Simulation summary

When an isolated pair of neutral Zr and Pt atoms (lowest electronic state found, spin-unrestricted) is calculated with scalar-relativistic Hartree-Fock (remark: unlike r2SCAN's), the net number of unpaired spins (0.35 Å apart) is 2, the net number of unpaired spins (0.6 Å apart) is 2 and the net number of unpaired spins (0.7 Å apart) is 4.